PET-OMat-S (machine-learned potential) predicts that monoclinic Pd2Al (C2/m) has a Voigt–Reuss–Hill shear modulus of 44.08 GPa, a Young's modulus E in the Hill approximation of 120.7 GPa, a ν_VRH of 0.369, a speed of sound (longitudinal, polycrystalline) of 4.871 km s⁻¹, an aggregate shear-wave velocity VS of 2.217 km s⁻¹ and a Debye temperature from elastic wave velocities of 303.1 K. PET-OMat-S (machine-learned potential) gives MnFe5Ni2 (P42/mmc) a Voigt–Reuss–Hill shear modulus of 51.70 GPa, a Young's modulus E in the Hill approximation of 138.0 GPa, a highest Γ-point phonon frequency of the simulation cell of 299.7 1/cm and a ν_VRH of 0.335. PET-OMAD-S (machine-learned potential) predicts that monoclinic Sc4GeSe3 (P2/c) has a Voigt–Reuss–Hill shear modulus of 46.78 GPa, a Young's modulus E in the Hill approximation of 117.2 GPa, a highest Γ-point phonon frequency of the simulation cell of 268.6 1/cm, a configurational energy (I4/mmm ordering taken as zero) of -3.110 meV atom⁻¹, a ν_VRH of 0.252 and a speed of sound (longitudinal, polycrystalline) of 5.255 km s⁻¹. MACE-MPA-0 (machine-learned potential) gives hexagonal FeNiAs (P-62m) (remark: not the ground state) a Voigt–Reuss–Hill shear modulus of 42.96 GPa, a Young's modulus E in the Hill approximation of 116.1 GPa, a single-crystal elastic constant C11 of 206.2 GPa, a single-crystal elastic constant C12 of 99.65 GPa, a single-crystal elastic constant C13 of 101.2 GPa and a single-crystal elastic constant C33 of 165.2 GPa. SevenNet-0 (machine-learned potential) gives NaLi2InF6 (R3) a Voigt–Reuss–Hill shear modulus of 18.47 GPa, a Young's modulus E in the Hill approximation of 48.01 GPa, a single-crystal elastic constant C11 of 72.53 GPa, a single-crystal elastic constant C12 of 32.46 GPa, a single-crystal elastic constant C13 of 21.76 GPa and a single-crystal elastic constant C33 of 64.50 GPa. PET-OMat-S (machine-learned potential) predicts that tetragonal Ni4BPb (P4/mmm) has a Voigt–Reuss–Hill shear modulus of 40.95 GPa, a Young's modulus E in the Hill approximation of 111.7 GPa, a single-crystal elastic constant C11 of 187.5 GPa, a single-crystal elastic constant C12 of 160.3 GPa, a single-crystal elastic constant C13 of 81.46 GPa and a single-crystal elastic constant C33 of 218.0 GPa. MACE-MPA-0 (machine-learned potential) gives HfTa3Nb4 (Cmmm) a Voigt–Reuss–Hill shear modulus of 19.48 GPa, a Young's modulus E in the Hill approximation of 56.00 GPa, a ν_VRH of 0.438, a speed of sound (longitudinal, polycrystalline) of 3.813 km s⁻¹, an aggregate shear-wave velocity VS of 1.270 km s⁻¹ and a Debye temperature from elastic wave velocities of 161.8 K. SevenNet-0 (machine-learned potential) predicts that orthorhombic Sb4N6O (Pnnm) has a Voigt–Reuss–Hill shear modulus of 16.72 GPa, a Young's modulus E in the Hill approximation of 45.09 GPa, a ν_VRH of 0.348, a speed of sound (longitudinal, polycrystalline) of 4.205 km s⁻¹, an aggregate shear-wave velocity VS of 2.030 km s⁻¹ and a Debye temperature from elastic wave velocities of 243.0 K.